HSE06 predicts that a-Te0.47Ge0.29Sb0.24 (remark: a learned potential made the glass) has a theoretical gap without tail states of 1.185 eV.

HSE06 predicts that a-Se0.433Ge0.31Te0.137Ga0.12 (remark: a learned potential made the glass) has a theoretical gap without tail states of 1.885 eV.

HSE06 gives a-S0.558As0.27Te0.122Si0.05 (remark: a learned potential made the glass) a theoretical gap without tail states of 2.326 eV.

r2SCAN+D3 gives amorphous Ge32Sb20S48 (remark: a learned potential made the glass) a theoretical gap without tail states of 1.464 eV.

HSE06 gives amorphous Ge40Si7Se53 (remark: a learned potential made the glass) a theoretical gap without tail states of 1.997 eV.

HSE06 gives a-Se0.352As0.34Te0.198Si0.11 (remark: a learned potential made the glass) a theoretical gap without tail states of 2.008 eV.

r2SCAN+D3 predicts that a-Se0.52As0.48 (remark: a learned potential made the glass) has a theoretical gap without tail states of 1.600 eV.

r2SCAN+D3 predicts that a-Se0.432Ge0.36Te0.088Si0.07Sb0.05 (remark: a learned potential made the glass) has a theoretical gap without tail states of 1.475 eV.

HSE06 gives a-S0.434Ge0.22Si0.16As0.11Se0.077 (remark: a learned potential made the glass) a theoretical gap without tail states of 2.429 eV.

r2SCAN+D3 gives a-Se0.376Ge0.34Si0.19Te0.094 (remark: a learned potential made the glass) a theoretical gap without tail states of 1.508 eV.

HSE06 gives a-Te0.74Ge0.16Ga0.1 (remark: a learned potential made the glass) a theoretical gap without tail states of 1.199 eV.

HSE06 predicts that a-Se0.6Sb0.24Ge0.16 (remark: a learned potential made the glass) has a theoretical gap without tail states of 2.041 eV.

r2SCAN+D3 predicts that a-Te0.495Se0.255Ge0.25 (remark: a learned potential made the glass) has a theoretical gap without tail states of 1.102 eV.

HSE06 gives amorphous As44Te56 (remark: a learned potential made the glass) a theoretical gap without tail states of 1.301 eV.

HSE06 predicts that a-Te0.79Si0.14Sb0.07 (remark: a learned potential made the glass) has a theoretical gap without tail states of 1.403 eV.

HSE06 predicts that a-Te0.77Ge0.23 (remark: a learned potential made the glass) has a theoretical gap without tail states of 1.189 eV.